Computed values

Within optB88-vdW on rev-vdW-DF2 geometries, an ordered monolayer of the phosphonic acid C12H27O3P (R-PO(OH)2 → RPO3H* + ½ H2, R = dodecyl) on clean copper (111) surface (1-molecule cell, 4.55 molecules/nm²) (remark: not checked against measurements) is found to have an energy change per molecule on reaction of the gas with the uncoated surface (negative if energy is released) of -2.80 eV.